{"compound": "amorphous SrTiO3", "system": "reaction Sr-O + H2O → Sr-OH + H-O of one molecule with one Sr-O bond, lowest found in a search over such bonds", "method": "r2SCAN+rVV10", "remark": "barely checked against measurements; a learned potential made the glass; probably about 0.2 eV too low, to judge by coupled cluster on molecules; the search is unsure in glasses with a metal; the attacked bond doesn't fully break", "energy of the transition state with respect to the separated reactants (free molecule and glass) [eV]": -1.09}
{"compound": "near-interface Si dangling bond with two Si and one O back-bonds at SiO₂ on Si-strained Si₀.₇₅Ge₀.₂₅(001)", "system": "0.7 Å into the Si0.75Ge0.25 from interface 2, total charge 0, reaction: Si-H → bare Si + H in a nearby bond", "method": "HSE06 hybrid DFT", "remark": "one path at one site in one model; this method missed its lab check", "Ea,fwd [eV]": 2.94, "reverse activation energy [eV]": 0.76, "reaction energy [eV]": 2.18}
{"compound": "gaseous Ru(acac)2", "system": "acac: acetylacetonato", "method": "r2SCAN-D4//PBE0-D3(BJ)", "singlet energy relative to the triplet [kJ/mol]": 74.4}
{"compound": "interstitial N at the Σ5 (310)[001] symmetric tilt grain boundary in RhAl with the CsCl structure", "system": "best interstitial site found, one segregated atom per 0.84 nm² of boundary plane", "method": "r2SCAN meta-GGA", "remark": "not checked against measurements", "segregation energy, E_seg, with the solute at an interstitial site in bulk RhAl as reference (negative for attraction) [eV]": -2.75}
{"compound": "bare β-Si3N4(0001)", "system": "surface Si atom (bonded to 3 N, and to C of the adsorbate; 0.2 Å below the adsorbate-free surface's top heavy atom; one of 3 alike) beside reacted InMe3 (split into In (on N) and 3 × CH3 (on Si)), coverage 0.67 per nm²", "method": "PBEsol ΔSCF on r2SCAN+rVV10 geometries", "remark": "its lab check passed, but had no case like this; the surface is metastable, as it has a lower form; other products may be lower", "silicon 2p3/2 ionisation energy referred to the adsorbate-free surface's vacuum level after calibration against a single measured line [eV]": 106.83, "XPS chemical shift of Si 2p3/2 from the substrate component [eV]": 0.10}
{"compound": "an O vacancy holding one H in amorphous In-Ga oxide (In:Ga = 1:1)", "system": "charge +1, with H bonded to Ga at 1.65 Å, In at 1.89 Å, and 2.80 Å from the nearest O", "method": "r2SCAN meta-GGA", "remark": "a learned potential made the glass; this method's wavenumbers just missed their lab check", "largest harmonic wavenumber of the hydrogen vibrations [cm⁻¹]": 1778, "Bader charge on H [e]": -0.45}
{"compound": "amorphous In-Ga-Zn oxide (In:Ga:Zn = 10:1:1)", "system": "O atom (bonded to 3 In and 1 Zn at 1.95 to 2.30 Å), defect-free, quenched sample 1", "method": "LAK on r2SCAN geometries", "remark": "such values missed their lab check; a learned potential made the glass", "nuclear quadrupole coupling constant C_Q of ¹⁷O [MHz]": 2.11}
{"compound": "bare TiN(100)", "system": "C atom (in C4F5; bonded to C and 2 F; one of 2 alike) of reacted hexafluorobutadiene (split into C4F5 (on Ti) and F (on Ti)), coverage 0.86 per nm²", "method": "PBEsol ΔSCF on r2SCAN+rVV10 geometries", "remark": "its lab check passed, but had no case like this; other products may be lower", "C 1s binding energy (referenced to the Fermi level, calibrated to one measured line) [eV]": 288.25}
{"compound": "gas-phase reaction AlH2(EtCp) → AlH + cyclo[C(CH2CH3)CHCH2CHCH]", "method": "ωB97M(2)//PBE0-D3(BJ)", "remark": "the same calculation in ωB97M-V missed its lab check", "molar reaction enthalpy at 298 K [kJ/mol]": 198.9}
{"compound": "free-standing (110) film of 10 cation layers cut from zinc blende (F-43m) AlN", "system": "Miller indices referred to a 4.4 × 4.4 × 4.4 Å cell, clean surface", "method": "r2SCAN+rVV10", "remark": "not checked against measurements", "longitudinal surface stress along the 3.08 Å edge of the surface cell (negative if compressive) [N/m]": -1.90, "surface stress perpendicular to the 3.08 Å cell edge (tensile positive) [N/m]": 0.10, "magnitude of the surface shear stress along the 3.08 Å cell edge [N/m]": 0.01}
{"compound": "the reaction Mo((CH3)3CN)2(CH3NCH2)(N(CH3)2)* → Mo((CH3)3CN)2(N(CH3)2)* + CH3NCH2* on Si-terminated hexagonal MoSi2(10-11)", "method": "RPBE//rev-vdW-DF2", "remark": "only an estimate, as no saddle converged", "reaction barrier measured from the adsorbed reactant [eV]": 0.69}
{"compound": "H₂O on a C54 TiSi₂(131) surface terminated by both Si and Ti atoms (indexed with a < b < c)", "method": "optB88-vdW//rev-vdW-DF2", "remark": "the same calculation in rev-vdW-DF2 missed its lab check on binding energies", "ΔG_ads (harmonic approximation, 200 °C, 10 Pa) [eV]": -0.04, "ΔG_ads (harmonic approximation, 300 °C, 10 Pa) [eV]": 0.17, "ΔG_ads (harmonic approximation, 400 °C, 10 Pa) [eV]": 0.38}
{"compound": "NCO⁻ formation from SbCl₂(NCO) by gas-phase DEA with loss of neutral SbCl₂", "method": "ωB97M-V//ωB97X-D3(BJ)", "remark": "not checked against measurements", "thermodynamic threshold energy at 0 K [eV]": -0.17}
{"compound": "gaseous AuCl3", "system": "name: gold trichloride", "method": "r2SCAN-D4//ωB97X-D3(BJ)", "remark": "not checked against measurements; an electronic state is unsure", "vertical ionization energy [eV]": 10.44}
{"compound": "MoO₂(NH₃)(ad) → MoO(NH₃)(ad) + O(ad) on β-Mo₂N(001) (Mo/N-terminated)", "method": "rev-vdW-DF2", "remark": "this method missed its lab check", "reaction barrier measured from the adsorbed reactant [eV]": 1.47}
{"compound": "pair of neutral Ba and W atoms in vacuum", "system": "spin-polarized (unrestricted), lowest state found", "method": "scalar-relativistic ωB97M-V", "remark": "unlike r2SCAN's", "2M_S at R = 0.7 Å": 4, "2M_S at R = 1.2 Å": 0.00, "2M_S at R = 1.5 Å": 2, "2M_S at R = 1.6 Å": 2, "2M_S at R = 1.8 Å": 2, "2M_S at R = 2 Å": 2}
{"compound": "ordered Hf₀.₅Zr₀.₅O₂", "space_group": "Pc", "system": "lanthanum replacing hafnium, polar orthorhombic phase, Hf and Zr in alternate (001) planes, charge -1, atom: Zr with 7 O at 2.02 to 2.35 Å, 3.7 Å from the defect", "method": "HSE06 ΔSCF on r2SCAN geometries", "remark": "such values missed their lab check, which had only other elements", "Zr 3d core-level shift relative to the perfect crystal [eV]": -0.33}
{"compound": "HCl-mediated Si–Ge bond scission in the SiGe model cluster SiH₂(GeH₃)-GeH₃ in water", "system": "with 3 extra waters treated explicitly, 1 mol L⁻¹ preassembled etchant, direct pathway involving no adduct", "method": "PBE0-D3(BJ)/SMD//B3LYP-D4", "remark": "this method missed its lab check; no saddle was found, so a constrained structure stands in for it", "Gibbs energy at 25 °C of transition state 1 (Si–Cl formation with Si–Ge scission) with respect to the infinitely separated reactants [kJ/mol]": 118.2}
{"compound": "gas-phase silyl group transfer between PtCl₂(CO)₂ and Si₂H₆ producing Pt(SiH₃)Cl(CO)₂ and SiH₃Cl", "method": "PBE0-D3(BJ)//ωB97X-D3(BJ)", "remark": "not checked against measurements; a far lower saddle may exist", "enthalpy of the singlet transition state for step 2 of 2 relative to the separated reactants at 298 K [kJ/mol]": 17.2}
{"compound": "gas-phase dissociative electron attachment e⁻ + AlH(OSiMe3) → Al(OSiMe3) + H⁻", "method": "B2GP-PLYP-D3(BJ)//ωB97X-D3(BJ)", "remark": "not checked against measurements", "thermodynamic threshold energy at 0 K [eV]": 0.90}
{"compound": "layered hexagonal (held flat) AlN with B on 8.33% of the cation sites", "system": "clamped to the wurtzite phase's (0001) plane at 0% biaxial strain, one quasi-random Al44B4N48 cell", "method": "DFT-LDA", "remark": "not checked against measurements", "relative energy with respect to the wurtzite film [meV per formula unit]": 385.6}
{"compound": "one Bi atom on a free-standing trigonal-prismatic (1H) MoS₂ monolayer missing two adjacent S atoms from its upper face", "system": "adsorbed from above, 79-atom sheet supercell", "method": "HSE06+rVV10 on r2SCAN+rVV10 geometries", "E_HOMO vs. vacuum level on the side with the atom [eV]": -6.06, "energy of the lowest unoccupied state referenced to the atom-side vacuum level [eV]": -5.30}
{"compound": "Ru(0001), with a quarter layer of O in hcp hollows (2×2)", "system": "reaction Ru(tmm)(CO)3 → Ru(tmm)(CO)2* + CO* (Ru(tmm)(CO)3 = tricarbonyl(trimethylenemethane)ruthenium), 1.01 nm² cell", "method": "rev-vdW-DF2//r2SCAN+rVV10", "remark": "r2SCAN+rVV10 missed its lab check on barriers", "activation barrier relative to the adsorbed state [eV]": 0.42, "TS energy relative to separated reactants [eV]": -2.37}
{"compound": "initially bare bixbyite In2O3(111), after replacing 6.8 O per nm² by S", "system": "reaction O(surface) + H2S(g) → S(surface) + H2O(g), 1.78 nm² surface cell", "method": "rev-vdW-DF2//r2SCAN+rVV10", "remark": "not checked against measurements", "integral reaction energy at this coverage, averaged from zero coverage [eV]": -0.81, "mean reaction energy between 5.1 nm⁻² and this coverage [eV]": -0.32}
{"compound": "solid Zr(C8H13O3)4 (C8H13O3 has SMILES CC([O-])=CC(=O)OC(C)(C)C)", "system": "molecular crystal, space group I41/a, 2 formula units per primitive cell", "method": "r2SCAN+rVV10//rev-vdW-DF2", "remark": "the same calculation in rev-vdW-DF2 missed its lab check on differences between like compounds", "ΔE_sub (static, no vibrations) [kJ/mol]": 207.5, "enthalpy of sublimation at 298 K [kJ/mol]": 203.2}
{"compound": "gas-phase dissociative electron attachment e⁻ + SnMe3(OSiH3) → SnMe2(OSiH3)⁻ + CH3", "method": "PBE0-D3(BJ)//ωB97X-D3(BJ)", "remark": "not checked against measurements", "thermodynamic threshold energy at 0 K [eV]": 0.76}
{"compound": "gas-phase reaction AlH2(CF3) → AlH2 + CF3", "method": "a collision-limit estimate on r2SCAN-D4//PBE0-D3(BJ)", "remark": "not checked against measurements", "upper-limit estimate of log10(k∞ / s⁻¹) at T = 200 °C": -15.8, "upper-limit estimate of log10(k∞ / s⁻¹) at T = 300 °C": -10.1, "upper-limit estimate of log10(k∞ / s⁻¹) at T = 400 °C": -6.0}
{"compound": "reduced-density amorphous InGaZnO₄ (ρ = 5.53 g cm⁻³)", "system": "Ga atom (bonded to 4 O; 3.59 Å from the defect) at interstitial H (charge -1; as H on metal; nearest metals Zn at 1.7 Å, In at 1.9 Å, Zn at 2.9 Å, In at 2.9 Å and In at 3.4 Å)", "method": "r2SCAN meta-GGA", "remark": "not checked against measurements; a learned potential made the glass; usually not the lowest form at this charge; without the cell's charged background, about 0.2 eV higher per unit of positive charge; with the core hole its sign may differ", "initial-state ΔBE(Ga 1s) vs. the Ga mean in the defect-free film [eV]": 0.24, "initial-state chemical shift of the Ga 1s XPS binding energy from the same atom's defect-free value [eV]": -0.01}
{"compound": "GaAs", "system": "beryllium replacing gallium, q = -1, defect density 1×10²⁰ cm⁻³, RTA at 300 K, without phonon-carrier scattering", "method": "r2SCAN + T-matrix and Boltzmann transport", "remark": "this method missed its lab check on dopants that give free carriers; the defect's scattering is probably a little low", "frequency below which phonons contribute 50% of κL [THz]": 1.6, "phonon mean free path at 50% cumulative thermal conductivity [nm]": 260}
{"compound": "amorphous In-Zn-O with In:Zn = 1:3", "system": "Zn atom (bonded to 4 O at 1.93 to 2.04 Å) (the lower in coupling of 2 such), quenched structure 4, no defects", "method": "LAK on r2SCAN geometries", "remark": "such values missed their lab check; a learned potential made the glass", "⁶⁷Zn quadrupole coupling constant (C_Q) [MHz]": 19.6}
{"compound": "bare amorphous HfO₂ substrate", "system": "inhibitor layer of (dimethylamino)trimethylsilane (bound by SiMe3(NMe2) → SiC3H9* + C2H6N*), 1.19 nm² supercell", "method": "r2SCAN+rVV10", "remark": "this method missed its lab check on layers' densities and losses; one more molecule would fit; one patch of a glass that a learned potential made; sensitive to the site", "saturation density of molecules, until sites are exhausted or further molecules bind over 0.8 eV more weakly than the first [molecules per nm²]": 0.8}
{"compound": "InN", "system": "yttrium replacing indium, atoms exchanged with reservoirs of the pure elements", "method": "HSE06 hybrid DFT", "remark": "an unsure finite-size correction; a hybrid suits this metal reservoir poorly; not checked against measurements", "formation energy ΔEf with the Fermi level at the center of the bandgap [eV]": -3.26, "defect charge state q (EF at midgap) [e]": 0.00, "formation energy at the VBM for charge state 0 [eV]": -3.26}